Zr7TiN8 (P4/mmm), neutral Zr vacancy (site 2 of 3), 32-atom cell
functional: r2SCAN
density of states within about 0.4 eV of the Fermi level: 0.339 states/eV per atom

MgRh2NiC (P4/mmm), Ru substituting for Rh, 1 in 12
functional: r2SCAN
density of states within about 0.4 eV of the Fermi level: 0.479 states/eV per atom

Y2Al (Pnma)
functional: r2SCAN
density of states within about 0.4 eV of the Fermi level: 0.848 states/eV per atom

Sr₂AuBi (P4/mmm, #123), neutral strontium vacancy defect (Vac_{Sr}), 32-site supercell
functional: HSE06
density of states within about 0.4 eV of the Fermi level: 0.281 states/eV per atom

Ti2Pd2Au2InAl (P-4m2)
functional: r2SCAN
density of states within about 0.4 eV of the Fermi level: 0.550 states/eV per atom

ZrPtSi2 (P21/m), neutral Pt vacancy, 32-atom cell
functional: PBEsol
density of states within about 0.4 eV of the Fermi level: 0.303 states/eV per atom

BaCu₃O₄ (Cmmm, #65), magnesium at the copper position (Mg_{Cu}) (site 1 of 2), 1 in every 12 substituted
functional: r2SCAN
density of states within about 0.4 eV of the Fermi level: 0.040 states/eV per atom
spin polarisation near the Fermi level: 53.57 %
net spin moment of the cell: 5 μB
largest spin moment on one atom: 0.601 μB

CsBiN (C2/m), C substituting for N, 1 in 8
functional: r2SCAN
density of states within about 0.4 eV of the Fermi level: 0.491 states/eV per atom

KTiS2 (R3m), neutral K vacancy, 28-atom cell
functional: HSE06
density of states within about 0.4 eV of the Fermi level: 0.517 states/eV per atom

BaHf₃N₄ (P6₃/mmc, #194), bismuth at the hafnium position (Bi_{Hf}) (site 2 of 2), 1 in every 18 substituted
functional: PBEsol
density of states within about 0.4 eV of the Fermi level: 0.251 states/eV per atom

Pd₃Ni₃Ag₂Sn₄ (P2/m, #10), neutral tin vacancy defect (Vac_{Sn}) (site 2 of 2), 24-site supercell
functional: PBEsol
density of states within about 0.4 eV of the Fermi level: 0.518 states/eV per atom

K₂PdNiH₆ (P-3m1, #164)
functional: LDA
density of states within about 0.4 eV of the Fermi level: 0.102 states/eV per atom

Pt2Al3 (P-3m1)
functional: r2SCAN+SOC
density of states within about 0.4 eV of the Fermi level: 0.178 states/eV per atom

BiSb₂Te₄ (R-3m, #166), neutral antimony-on-tellurium antisite defect (Sb_{Te}) (3-fold site), 28-site supercell
functional: r2SCAN+D3(BJ)
remark: doubtful
density of states within about 0.4 eV of the Fermi level: 0.390 states/eV per atom

Pt₅AlSi (P4/mmm, #123)
functional: r2SCAN
density of states within about 0.4 eV of the Fermi level: 0.414 states/eV per atom

Si₇C₅Ge₂ (I-4m2, #119), bismuth at the silicon position (Bi_{Si}) (site 4 of 4), x_Bi = 7.14%
functional: PBEsol
density of states within about 0.4 eV of the Fermi level: 0.228 states/eV per atom